Computed values

With r²SCAN, we obtain for Nb₁₂InSb₃ [Pmmm] a density of electronic states g(E) within roughly 0.4 eV on either side of the Fermi level of 0.924 states/eV per atom.